{"formula": "ordered Hf0.5Zr0.5O2", "sg": "Pc", "case": "substitutional aluminum on the zirconium site neighboring a hydrogen interstitial, total magnetic moment 0 μB for q = 0 and 1 μB for q = -1", "xc": "r2SCAN", "remark": "one charge is never the lowest (negative U); one charge would lose its carrier to a band; this method missed its lab check", "(0/-1) charge transition level above the VBM [eV]": 4.53, "(0/-1) charge transition level below the CBM [eV]": -0.06}
{"formula": "ordered Mg0.5Zn0.5O", "sg": "Pmc21", "case": "substitutional rhenium on the zinc site, chemically ordered alloy", "xc": "DD-RSH-CAM", "remark": "spin-orbit coupling matters here, and is left out; less sure for a partly filled d or f shell; the host's gap may be too wide", "(+4/+3) charge transition level above the VBM [eV]": 0.96, "(+4/+3) charge transition level below the CBM [eV]": 4.77, "(+3/+2) charge transition level above the VBM [eV]": 3.36, "(+3/+2) charge transition level below the CBM [eV]": 2.37}
{"formula": "Zn2SnO4 (zinc orthostannate)", "sg": "P4122", "case": "substitutional magnesium on the tin site", "xc": "HSE06", "remark": "the carriers may be the host's own; a charge may not be stable; the host's gap may be too narrow", "(+1/0) charge transition level above the VBM [eV]": 1.08, "(+1/0) charge transition level below the CBM [eV]": 2.23}
{"formula": "4H-silicon carbide", "sg": "P63mc", "case": "substitutional arsenic on the silicon site neighboring substitutional boron on the carbon site, lowest-energy structure taken separately for each charge", "xc": "HSE06", "remark": "its two charges lie on unlike sites or axes; not checked against measurements", "(+1/0) charge transition level above the VBM [eV]": 0.16, "pressure dependence of the (+1/0) level above EV, d(ET − EV)/dP [meV/GPa]": 1, "pressure coefficient of the (+1/0) transition level relative to the conduction band, as depth below the CBM [meV/GPa]": 1}